löllingite-type RuAs2 was studied in RPBE, where its softest optical mode frequency at q = 0 (negative if unstable) equals 123.3 cm-1.